Computed values

According to r2SCAN+rVV10, the band of the antisymmetric N-C stretch of CH3 bonded to N (mixed with the rock of CH3 bonded to N; the 3rd highest in wavenumber of 3 such; one mode per cell) at the reacting site after the step Hf-O-H* + SiH(NMe2)3 → Hf-O-SiH(NMe2)2* + HNMe2 (earlier: HfCl4 binds at O-H and loses Cl as HCl, then H2O replaces the grafted group's Cl with OH, releasing HCl (three times)) on α-cristobalite SiO2(101) with a single-silanol density of 4.9 nm⁻² (1.6 nm² cell) (remark: not checked against measurements; the product may have lower forms) has an absolute IR intensity A per cell (E-field perpendicular to the surface) of 20 km/mol. According to r2SCAN+rVV10, the band of the symmetric Hf-O stretch of O bonded to Hf and Si (mixed with the Si-O stretch of O bonded to Hf and Si; one mode per cell) at the reacting site after the step O-H* + O-HfCl3* → (O)2HfCl2* + HCl (earlier: HfCl4 binds at O-H and loses Cl as HCl) on (2×1)-reconstructed Si(100) surface with each dimer capped by one OH and one H and all OH on the same side of the row (1.2 nm² cell) (remark: not checked against measurements; the product may have lower forms) has an absolute IR intensity A per cell (E-field perpendicular to the surface) of 0.2 km/mol.